Simulation summary

1. hydroxylated α-cristobalite SiO2(101) (single silanols, 4.9 OH/nm²), band of the symmetric Hf-C stretch of CH bonded to two C and Hf (mixed with the skeletal bend at Hf bonded to five C and three O; one mode per cell) at the reacting site before the step O-Hf(C5H5)(OH)2* + H2O → O-Hf(OH)3* + CpH (earlier: HfCp(NMe2)3 binds at O-H and loses NMe2 as HNMe2, then H2O replaces the grafted group's NMe2 with OH, releasing HNMe2 (twice)), A_cell = 1.6 nm²: r²SCAN+rVV10 mean bond distance of the stretching bonds 2.505 Å, bond-parallel Cartesian force constant k_∥ between the two bonded atoms 3.2 eV/Å²
2. reaction HiPr-amd* → iPr-amd* + H* on Al-terminated NiAl(100), HiPr-amd: N,N'-diisopropylacetamidine, iPr-amd: N,N'-diisopropylacetamidinate: rev-vdW-DF2 N–H distance in the transition state, breaking bond 1.56 Å, ν_imag of the transition state (magnitude, slab frozen) 1327 cm^-1, Bader charge on the adsorbate in the transition state (net) -2.44 e, ZPVE correction to the forward barrier height -0.27 eV
3. fluorite calcium fluoride, sodium–hydrogen defect pair (Na(Ca)–H(i)), charge 0, C2v symmetry, local vibrational mode: the 4th highest of 4, mostly of atoms other than the defect's H and Na: DFT-r2SCAN harm. freq. 667 cm^-1
4. clean MgO(100) surface, surface Mg atom (bonded to H and 5 O; level with the adsorbate-free surface's top heavy atom) beside intact adsorbed SiH2(NEt2)2, adsorbed at a surface density of 0.57 × 10¹⁴ per cm²: HSE06 ΔSCF on r²SCAN+rVV10 geometries (remark: its lab check passed, but had no case like this) E_B(Mg 2p3/2) − E_B(substrate Mg 2p3/2) 0.59 eV
5. interstitial H in the W(110) subsurface, least tightly bound of 6 adsorbed H per cell (10.5 per nm²), incorporated at its most favorable site 2.15 to 4.3 Å into the slab, with the others kept on the surface: rev-vdW-DF2 height h of H above the top atoms of the bare surface -3.83 Å, distance from the hydrogen atom to its nearest tungsten neighbor 1.84 Å, distance from H to its nearest H neighbor in the adlayer 5.18 Å, Bader charge of the hydrogen atom -0.51 e
6. uncoated θ-TaN(0001) whose outermost layer is Ta, ordered monolayer of the amine C8H19N (R-NH2 → RNH2*, R = octyl), 4.48 molecules/nm², 1 per cell: BEEF-vdW on rev-vdW-DF2 geometries (remark: not checked against measurements) work function of the bare surface 5.26 eV
7. GaN in P63mc, interstitial Na at the threading edge (a-type) dislocation, Burgers vector 1/3⟨11-20⟩, line along [0001], glide plane (1-100), core structure: 5/7 ring, one defect per 10.4 Å of line: DFT-r2SCAN shortest interatomic distance from Na in the bulk crystal (charge state +1) 2.13 Å, Löwdin atomic charge on Na in the bulk (q = +1) 0.87 e
8. Ti-doped antipolar orthorhombic Pbca Hf0.5Zr0.5O2 with 12.5% of the cation sites occupied by Ti, in-plane lattice fixed to the polar phase's (111) plane at 0% biaxial strain, most stable orientation of this phase, one Hf14Zr14Ti4O64 special quasirandom structure: DFT-r2SCAN (remark: not checked against measurements) minimum pseudocubic lattice parameter 4.991 Å, intermediate-length cell edge in the pseudocubic setting 5.052 Å, longest pseudocubic lattice constant 5.235 Å
9. an intermediate of the gas-phase ligand exchange PtF6 + SiH3N(CH3)2 → Pt(N(CH3)2)F5 + SiH3F, triplet, whose only reacting bonds are the old Pt-F and the new Si-F: ωB97X-D3(BJ) net spin population on the first reactant fragment 0.19
10. nonpolar o-phase (Pbcn) Hf0.5Zr0.5O2 (111) film with 8 layers of metal ions and vacuum on both sides, indices based on a 4.9 × 5.7 × 5.2 Å unit cell, layered Hf/Zr ordering, bare surfaces: r²SCAN+rVV10 (remark: not checked against measurements; it may have no barrier to the lower form; only metastable; the k-mesh can miss a band edge) E_EA from the bulk CB edge on the high-vacuum-level side of the film 2.69 eV, bulk-referenced electron affinity (lower-vacuum-level side) 2.44 eV
11. pristine RuO2(110), ordered monolayer of the amine C6H7N (R-NH2 → RNH2*, R = phenyl), 3.4 molecules/nm², 2 per cell: rev-vdW-DF2 (remark: r2SCAN+rVV10's magnetism here may be an artefact; without spin, though the layer may be magnetic) avg. no. of bonds to substrate 1 per molecule, average N–Ru bond length (molecule–surface) 2.20 Å
12. fluorinated α-Al2O3(0001), with 10.2 F per nm², reaction Al* + 3 F* + NMe3(g) → Al vacancy + AlF3(NMe3)(g) at a top Al atom (originally bonded to 3 F and 3 O), in a rebuilt form of the surface, 1.37 nm² cell: RPBE//r²SCAN+rVV10 (remark: not checked against measurements; the surface has many rebuilt forms, and lower ones may exist) net reaction energy per atom removed 1.27 eV
13. hexagonal wurtzite Al0.67Sc0.33N(0001) slab between the N-terminated (111) surfaces of two TiN electrodes shorted together, single-domain film of 8 cation layers, zigzag-chain ordering of the minority cation, abrupt interfaces, rocksalt TiN coherently strained to the film: PBEsol in Quantum ESPRESSO on r²SCAN+rVV10 geometries (remark: the same calculation in HSE06 missed its lab check; the electrode is strained by up to 5.6%) electron barrier height for polarization directed away from the interface 2.13 eV, electron barrier height for polarization directed toward the interface 2.15 eV, p-type Schottky barrier with polarisation pointing away from the interface 0.67 eV, Φ_p (P pointing toward the interface) 0.65 eV
14. diffusion of Ag along the Σ9 (221)[1-10] symmetric tilt grain boundary of fcc Rh: DFT-r2SCAN (remark: this method missed its lab check) E_seg relative to the most stable bulk Rh site (negative = bound) -0.34 eV
15. In-Zn-O in the amorphous phase (In:Zn at. ratio 2:1), O atom (bonded to 3 In and 1 Zn at 2.02 to 2.34 Å), no defects, quench #6: DFT-r2SCAN (remark: such values missed their lab check; a learned potential made the glass) oxygen-17 quadrupolar coupling C_Q 4.97 MHz, asymmetry parameter of the nuclear quadrupole interaction 0.29
16. bare wurtzite ZnO(10-10), ordered monolayer of the phosphonic acid C12H11O3P (R-PO(OH)2 → RPO3H* + H*, R = biphenyl-4-yl, H* on a surface anion), 2.98 molecules per nm², 1 per cell: optB88-vdW on rev-vdW-DF2 geometries (remark: not checked against measurements) ΔE_rxn per molecule (vs uncoated surface + gas, negative if favourable) -4.16 eV
17. Au in Fm-3m, free-standing 1.19 nm thick (111) film, 5 atomic layers, with 6.8 H atoms/nm² adsorbed in an ordered layer on the top face, 300 K, current along [1-21]: DFT-r2SCAN (remark: not checked against measurements; the adsorbed layer is unstable against desorbing as molecules) ballistic conductance per unit width 10.1 G₀/nm, ballistic conductance per unit area 0.660 ×10¹⁵ S/m², area-normalized ballistic conductance relative to bulk 0.762, ratio of electrical conductivity to that of the bulk for a common constant relaxation time 0.578, G_bal/G_bal,clean along the same crystal direction 0.765
18. wurtzite AlN in P63mc, interstitial Au, charge +1, no free-carrier scattering, averaged over directions: r²SCAN + T-matrix and Boltzmann transport (remark: this method missed its lab check on dopants that give free carriers; the defect's scattering is probably a little low; rough, as an atom is too loosely held to be harmonic) lattice thermal conductivity at 300 K for a defect concentration of 1 × 10¹⁷ cm⁻³ 342 W/m-K, lattice thermal conductivity at 300 K for a defect concentration of 1 × 10¹⁸ cm⁻³ 321 W/m-K, κ_lat(300 K) at a defect concentration of 1×10¹⁹ cm⁻³ 235 W/m-K, κ_L at 300 K with 1 × 10²⁰ defects/cm³ 85.6 W/m-K
19. thermal ALD of NiSi on Ni/Si-terminated NiSi(010) (axes b < a < c) from Ni(EtCp)2, then Si2H6, doses: 10 Pa for 2 s then 100 Pa for 10 s, with 5 s purges: a mean-field microkinetic model on r²SCAN+rVV10//rev-vdW-DF2 (worse than guessing on published processes) (remark: this model missed its lab check; growth from the precursor alone may be false; the model has no sink for the precursor's carbon, so any that stays limits growth; no growth of NiSi, with solid SiC favoured; that may be false, as this functional puts deposition too far uphill) net growth per cycle of nickel at a deposition temperature of 200 °C 0.00 atoms/nm², net growth per cycle of silicon at a deposition temperature of 200 °C 0.00 atoms/nm², net growth per cycle of nickel at a deposition temperature of 300 °C 0.00 atoms/nm², net growth per cycle of silicon at a deposition temperature of 300 °C 0.00 atoms/nm², net growth per cycle of nickel at a deposition temperature of 400 °C 0.00 atoms/nm², net growth per cycle of silicon at a deposition temperature of 400 °C 0.00 atoms/nm²
20. monoclinic hafnium oxide in P21/c, fluorine–lutetium defect pair (FO–LuHf), charge +1, spin 1/2, on the O site with 3 Hf at a mean 2.08 Å, about C1 symmetry, nucleus: O with 2 Hf at 2.13 to 2.15 Å and 1 Lu at 2.38 Å, with the most spin: DFT-HSE06 p contribution to the site's PAW-sphere spin magnetisation 0.607 electrons
21. rhodium silicide in Pnma, cadmium on the rhodium site (CdRh): DFT-r2SCAN (remark: not checked against measurements) solution energy of Cd relative to bulk Cd and bulk Rh 2.85 eV
22. decomposition of adsorbed Al(CH3)3I to adsorbed Al(CH3)2I and adsorbed CH3 on the Mo(111) surface: optB88-vdW//rev-vdW-DF2 (remark: this method puts whole depositions too far uphill) reaction energy with each species adsorbed separately -1.45 eV
23. SiH2I2 adsorbed on Si-terminated TaSi2(10-12) precovered with 3.9 N(CH3)2 per nm², 1.53 nm² cell: rev-vdW-DF2 (remark: this method missed its lab check on clean surfaces; an adsorbed state may be short-lived; it may split as it lands; it binds differently on the clean surface) coverage-induced change in adsorption energy from the clean surface (positive if weaker) 0.77 eV
24. perovskite-phase KNbO3, (111)-oriented film, biaxial strain 0%, space group Cm (No. 8), pc axes with a ≤ b ≤ c: r²SCAN+rVV10 (remark: not checked against measurements; functionals give different space groups) average Nb polar off-centering along a 0.096 Å, average Nb polar off-centering along b 0.111 Å, average polar shift of Nb in the c direction 0.110 Å